Calculated properties

## second transition state in the aqueous cleavage of the Si-C bond of Si(OH)3-CH2F (a cluster model of a low-k film, as made or after a plasma) by F⁻, 3 further explicit waters, etchant at 1 mol/L, associative path; at this point: Si-C breaks and H transfer
ωB97M-V/SMD//B3LYP-D4 results
Wiberg bond index (WBI) for the Si-C bond to the departing group: 0.15
net atomic charge of the silicon centre from intrinsic atomic orbitals: 1.95 e
IAO charge on the leaving C: -0.52 e